Formula  Method  D_calc [g/cm3]  E_compound − E_competing phases [meV/atom]  Cohesive energy [eV atom⁻¹]  expt.
cubic gallium monoarsenide  DFT (r2SCAN)  5.27  -451  3.30  density 5.32 g/cm³ (zincblende, 300 K), cohesive energy 154.7 kcal/mol